Computed values

[PET-OMAD-S+D3(BJ) (machine-learned potential)] AlInCu2O4 (space group P-3m1), +1% (10-10) biaxial strain: energy relative to the unstrained cell = 2.407 meV/atom, mean in-plane stress, positive in tension = 3.339 GPa
[DFT (PBE)] Sn2SSe, ultrathin sheet, cell parameters taken from Ge2SSe: electron affinity = 3.19 eV